At the r2SCAN+rVV10 level, the reaction NH3(g) → NH2* + H* (dissociative adsorption) at the two atoms of one dimer (bare Ge and bare Ge) on otherwise H-covered Si(001)-2×1 (2.36 nm² cell) shows a transition-state interatomic distance of the N–Ge bond made in the reaction of 1.96 Å, a transition-state interatomic distance of the H–Ge bond made in the reaction of 1.76 Å, a d(N–H) at the TS (bond cleaved) of 1.52 Å and a lower bound on the TS imaginary frequency of 1236 1/cm.